Calculated properties

Cs2LiIrC6N6 (Fm-3m), neutral Cs vacancy, 32-atom cell, from the pure elements
functional: GGA-PBEsol
formation energy E_f: 5.3 eV

trigonal GeSi₄C (P3m1), neutral native C interstitial, 24-atom cell, from the pure elements
functional: revPBE
remark: doubtful: it includes the strain energy of another functional's geometry
formation energy E_f: 2.7 eV

monoclinic In₃Al₂P₂As₃ (Cm), neutral As vacancy (site 2 of 3), 30-atom cell, from the pure elements
functional: r2SCAN+D4
remark: doubtful: it includes the strain energy of another functional's geometry
formation energy E_f: 4.3 eV

rhombohedral Zr₂Ti₃N₅ (R-3m), neutral Ti vacancy (site 1 of 2), 40-atom cell, from the pure elements
functional: r²SCAN
remark: doubtful: it includes the strain energy of another functional's geometry
formation energy E_f: 3.5 eV

cubic SrTiO3 (Pm-3m), neutral O interstitial, 40-atom cell, from the pure elements
functional: r²SCAN
formation energy E_f: 4.0 eV

HfTi3O8 (C222), neutral Xe interstitial, 36-atom cell, from the pure elements
functional: r²SCAN
formation energy E_f: 8.4 eV

monoclinic Ge₅SnN₈ (Pm), neutral Ge vacancy (site 1 of 5), 28-atom cell, from the pure elements
functional: AM05
remark: doubtful: it includes the strain energy of another functional's geometry
formation energy E_f: 8.4 eV

rutile GeO2 (P42/mnm), neutral O vacancy, 24-atom cell, Ge-rich
functional: GGA-PBEsol
formation energy E_f: 2.0 eV

rhombohedral GaAl₃O₆ (R-3), neutral Al vacancy (site 2 of 2), 40-atom cell, from the pure elements
functional: PW91
remark: doubtful: it includes the strain energy of another functional's geometry
formation energy E_f: 11.0 eV

orthorhombic HfSn₂GeO₈ (Cmm2), neutral O vacancy (site 3 of 4), 24-atom cell, from the pure elements
functional: SevenNet-0 (machine-learned potential)
formation energy E_f: 3.9 eV

monoclinic ZrTi₅N₆ (C2/m), neutral Ti vacancy (site 2 of 3), 36-atom cell, from the pure elements
functional: GGA-PBEsol
formation energy E_f: 4.0 eV

orthorhombic Ga₂AsSb (Pmm2), neutral Ga vacancy (next to 3 As and 1 Sb), 24-atom cell, from the pure elements
functional: PW91
remark: doubtful: it includes the strain energy of another functional's geometry
formation energy E_f: 2.4 eV

rhombohedral ZrTaC₂ (R-3m), neutral Ta vacancy, 28-atom cell, from the pure elements
functional: MACE-MPA-0 (machine-learned potential)
formation energy E_f: 6.2 eV

LiRhAl2 (I4/mmm), neutral Al-on-Li antisite, under +2% of biaxial strain in the (001) plane, 32-atom cell, from the pure elements
functional: GGA-PBEsol
formation energy E_f: 0.8 eV

tetragonal ZrO₂ (P4₂/nmc), neutral O vacancy, 24-atom cell, O-rich
functional: GGA-PBE
remark: doubtful: it includes the strain energy of another functional's geometry
formation energy E_f: 5.8 eV

trigonal InGa₄AlN₆ (P3m1), neutral In on the Ga site (site 3 of 4), 36-atom cell, from the pure elements
functional: SCAN
remark: doubtful: it includes the strain energy of another functional's geometry
formation energy E_f: 1.1 eV

diamond cubic Si, neutral single vacancy, 32-atom cell, from the pure elements
functional: SevenNet-l3i5 (machine-learned potential)
formation energy E_f: 2.2 eV
lab value: Si (Fd-3m): vacancy formation energy 3.6 eV (EPR)

beta-Ge₃N₄, neutral N vacancy (site 2 of 2), 28-atom cell, Ge-rich
functional: LDA
formation energy E_f: 2.7 eV

trigonal Ge₂Si (P3m1), neutral Si vacancy (site 2 of 2), 24-atom cell, Ge-rich
functional: SevenNet-l3i5 (machine-learned potential)
formation energy E_f: 1.7 eV

Na2Te (Fm-3m), neutral Li interstitial, 24-atom cell, Te-rich
functional: GGA-PBE
remark: doubtful: it includes the strain energy of another functional's geometry
formation energy E_f: 0.9 eV

B3P2As (I-4m2), neutral B vacancy (next to 2 As and 2 P), 30-atom cell, from the pure elements
functional: LDA
remark: doubtful: it includes the strain energy of another functional's geometry
formation energy E_f: 3.3 eV

rhombohedral MgHf (R-3m), neutral Mg vacancy, 32-atom cell, Hf-rich
functional: PET-MAD-S 1.6 (machine-learned potential)
formation energy E_f: 1.8 eV

monoclinic Al₂B₃N₅ (Cm), neutral Al vacancy (site 2 of 2), 30-atom cell, from the pure elements
functional: GGA-PBE
remark: doubtful: it includes the strain energy of another functional's geometry
formation energy E_f: 6.3 eV

rhombohedral GaAlAsSb (R3m), neutral Al on the As site, 28-atom cell, from the pure elements
functional: SCAN
remark: doubtful: it includes the strain energy of another functional's geometry
formation energy E_f: 2.9 eV

SnPb2SiGe4 (Amm2), neutral Pb-on-Si antisite, 32-atom cell, from the pure elements
functional: GGA-PBE
formation energy E_f: 0.0 eV

tetragonal BaZrO₃ (I4/mcm), neutral interstitial H atom, 30-atom cell, from the pure elements
functional: LDA
remark: doubtful: it includes the strain energy of another functional's geometry
formation energy E_f: 1.5 eV

monoclinic InGa₂Al₂As₅ (Cm), neutral As vacancy (next to 1 Al and 3 In), 30-atom cell, from the pure elements
functional: SCAN
remark: doubtful: it includes the strain energy of another functional's geometry
formation energy E_f: 2.3 eV

rhombohedral BiSbSeTe₂ (R3m), neutral Bi vacancy, under +2.4% of biaxial strain in the (0001) plane, 35-atom cell, from the pure elements
functional: MACE-MPA-0+D3(BJ) (machine-learned potential)
formation energy E_f: 1.7 eV

rhombohedral In₆GaSb₇ (R3m), neutral In on the Sb site (site 2 of 7), 42-atom cell, from the pure elements
functional: PET-OMat-S (machine-learned potential)
formation energy E_f: 1.2 eV

trigonal Nb₄WCN₄ (P3m1), neutral Nb vacancy (site 2 of 4), 40-atom cell, from the pure elements
functional: GGA-PBEsol
formation energy E_f: 4.1 eV

monoclinic Cd₂AsP₃ (C2), neutral interstitial Cu atom, 24-atom cell, from the pure elements
functional: GGA-PBE
remark: doubtful: it includes the strain energy of another functional's geometry
formation energy E_f: 1.0 eV

hexagonal WVN₂ (P6₃/mmc), neutral W vacancy, 32-atom cell, from the pure elements
functional: GGA-PBEsol
remark: doubtful: it includes the strain energy of another functional's geometry
formation energy E_f: 1.4 eV